Calculated properties

Formula  Space group  System  Functional  Result  measured
Mo$_{2}$TaS$_{6}$  P6$_{3}$/mcm, No. 193  -  r2SCAN with the coupling to phonons  linear specific heat coefficient at the r2SCAN level 11.27 mJ/(mol K²)  -
MgCdZn2Te4  Pm  -  r2SCAN  ε$_{∞}$ (r2SCAN) 6.86  -
Cu2HgSiTe3Se  Cm  -  r2SCAN+rVV10  κ$_{L}$ along the highest-κ direction at 300 K (r2SCAN, BTE) 1.84 W m⁻¹ K⁻¹  -
SbAsS$_{3}$  Pnma, No. 62  -  r2SCAN+rVV10  net magnetization 0.00 μB/atom  -
Cu$_{2}$SrO$_{3}$  Cmmm, No. 65  -  r2SCAN+U  MFP above which phonons contribute half of κ$_{L}$ at 300 K from the Boltzmann transport equation with r²SCAN+U 18.9 nm; 4-phonon to total scattering rate ratio τ$_{4ph}$⁻¹/τ$_{tot}$⁻¹ for heat-carrying modes (phonon BTE, r2SCAN+U, 300 K) 6.3 %  -
SnIn$_{3}$ZnP$_{5}$  C222, No. 21  -  r2SCAN  enthalpy of formation -0.33 eV/atom  -
Hf$_{4}$NH$_{5}$  R3m, No. 160  -  r2SCAN  mean atomic volume 10.0 Å^3/atom  -
Cu3Pa7O19  P63/m  -  r2SCAN+U  K$_{0}$ 140 GPa  -
GeI$_{2}$Br$_{2}$  F-43m, No. 216  -  r2SCAN+rVV10  mean atomic volume 40.4 Å^3/atom  -
Tb2Ni6InAl9  P6/mmm, hexagonal  -  PBEsol  electron-phonon resistivity at 300 K 13.5 μΩ cm  -
CuNaKAsS$_{4}$  I-4, No. 82  -  r2SCAN, static, by perturbation theory  static Kurtz–Perry effective NLO coefficient d$_{KP}$ 64.80 pm/V; largest zero-frequency second-harmonic coefficient d for co-polarized fields 88.53 pm/V  -
Ca3CdTe2Br4  R3m  -  HSE06+D3  mean atomic volume 30.2 Å^3/atom  -
Sn$_{3}$Sb$_{4}$ (10-11) surface  R-3m, No. 166  -  r2SCAN+rVV10  specific surface energy 0.52 J m-2  -
Be$_{3}$Zn$_{2}$Si$_{5}$N$_{10}$  Pc, No. 7  -  HSE06  enthalpy of formation -1.11 eV/atom  -
MgGaAlO4  P4122  (100) surface  r2SCAN  specific surface energy 1.77 J m-2  -
Ga$_{3}$NaN$_{3}$H  R3m, No. 160  -  HSE06  calculated band gap 0.91 eV  -
K$_{2}$Hf$_{3}$O$_{8}$  C2/m, No. 12  -  HSE06  static dielectric constant 8.8  -
Mo$_{2}$Tm$_{2}$O$_{7}$  I4$_{1}$/a, No. 88  -  r2SCAN+U  absolute ratio of negative- to positive-Grüneisen mode contributions to thermal expansion at 300 K, calculated with r²SCAN+U 0.00 %  -
Si$_{2}$CN$_{4}$  Aea2, No. 41  -  r2SCAN  calculated density 2.23 g/cm³; E$_{hull}$ (compound itself excluded from the hull) 85 meV atom⁻¹; atomisation energy per atom 5.93 eV/atom  -
chalcocyanite (CuSO$_{4}$)  -  -  r2SCAN+U  enthalpy of formation -1.33 eV/atom  formation enthalpy = -769.9 kJ/mol, or -1.33 eV/atom (orthorhombic, 298 K)
KBaHfWO6  F-43m  (211) surface  r2SCAN+rVV10  specific surface energy 1.67 J m-2  -
LaAlN2  P3121  -  HSEsol  enthalpy of formation -1.55 eV/atom  -
MgO  Fm-3m  -  r2SCAN  enthalpy of formation -2.97 eV/atom  formation enthalpy = -601.7 kJ/mol, or -3.1181 eV/atom (periclase, 298 K, coarse crystals)
BeLiNaF$_{4}$  Cmcm, No. 63  -  r2SCAN  enthalpy of formation -3.27 eV/atom  -